Computed values

* La₄Ni₃Ir [Pmm2, #25]: LDA bulk modulus 78 GPa
* Ba₃La₄O₉ [R3, #146]: G0W0@r2SCAN offset of the lowest direct bandgap above the fundamental bandgap in one-shot GW before excitonic corrections 0.00 eV
* Ir₃Si₂ [P-3m1, #164]: r2SCAN, at 300 K with vibrations r2SCAN volume at 300 K including vibrational effects 14.22 Å^3/atom
* CdAs2 [I4122]: the study of doping limits (r2SCAN, against HSE06's band edges) upper limit of the Fermi level under n-type doping, measured down from the CBM -0.44 eV, p-type doping limit above the VBM 0.03 eV
* lanthanum copper oxysulfide (LaCuOS) [P4/nmm, #129], Ni atom occupying a Cu lattice site: r2SCAN, against HSE06's band edges donor depth below Ec 2.06 eV, depth ΔE of the deepest defect level from the closer of Ec and Ev 1.43 eV, dopant acceptor level above the VBM 1.46 eV
* Y₂TeSe₂ [Pnma, #62]: r²SCAN electronic contribution to the dielectric constant from r2SCAN 9.35
* Pd₁₅WSe₃₂ [P-1, #2]: r²SCAN net spin moment 0.00 μB per atom
* NbRhGe [Pnma, #62]: r²SCAN volume per atom 15.4 Å^3/atom
* Ca₂Au₂Pb [P4/mbm, #127]: r²SCAN net spin moment 0.00 μB per atom
* ScNiAsO [P4/nmm, #129]: r²SCAN volume per atom 13.9 Å^3/atom
* (SF₆)(SeF₆)₇(10-14) slab [R-3, #148]: r2SCAN+rVV10 surface formation energy 0.11 J/m²
* Zr₂MnFe₃ [P6₃/mmc, #194]: r²SCAN density 7.35 g/cm^3, signed distance to the hull of all other phases (positive above) 23 meV per atom, E_coh per atom 4.94 eV per atom, density of states at the Fermi level 0.38 per eV per atom